DFT results

PBEsol gives BaZnPH (No. 156) a CBM effective mass of 0.21 m₀.
BLYP predicts that MgZn2WN4 (No. 121) has a CBM effective mass of 0.59 m₀.